## Ca₂Pt₃O₈ in No. 12
r2SCAN results
elastic tensor component C11: 174 GPa
elastic tensor component C12: 85.6 GPa
elastic tensor component C13: 97.3 GPa
elastic tensor component C22: 242 GPa
elastic tensor component C23: 108 GPa
elastic tensor component C33: 207 GPa

## Th₃Ni₅ in No. 189
r2SCAN results
calculated band gap in the presence of spin-orbit coupling: 0.00 eV